| Formula | System | Method | Remark | Result |
|---|---|---|---|---|
| ZnSe (zinc selenide) | vacant zinc site (Va_{Zn}), charge -2, atom: Se with 3 Zn at 2.38 Å, 2.3 Å from the defect | PBEsol ΔSCF on r²SCAN geometries | such values missed their lab check, which had only other elements | core-level Se 3d binding-energy shift (relative to the perfect crystal) -1.25 eV |
| 2H-molybdenum disulphide | selenium-selenium pair (Se_{S}–Se_{S}), 2H polytype, at the measured lattice, charge 0, atom: Se with 3 Mo at 2.51 Å and 6 S at 3.19 Å, part of the defect | PBEsol ΔSCF on r²SCAN geometries | such values missed their lab check, which had only other elements | core-level Se 3d binding-energy shift (relative to Se on S's site at charge 0) -0.02 eV |